| Crystal | Case | Method | Remark | Result |
|---|---|---|---|---|
| bare MgO(100) | ligand transfer O* + PF5 → O-PF4* + F*, which hands F to a top Mg atom (originally bonded to 5 O), 1.41 nm² cell | r2SCAN+rVV10 | not checked against measurements; a higher saddle may lie on the way; a lower path may exist; includes a rearrangement of the surface; the saddle covers only part of the step; the saddle may be that of another motion | energy barrier for the back reaction 0.24 eV |
| uncoated AlN(101̄0) substrate | ordered monolayer of the carboxylic acid C19H38O2 (R-COOH → RCOO* + H*, R = octadecyl, H* on a surface anion), 2.59 molecules per nm², 2 per cell | rev-vdW-DF2 | this kind of calculation missed its lab check; such changes were mostly too negative | ΔΦ (vacuum level shift, no band bending) -1.43 eV |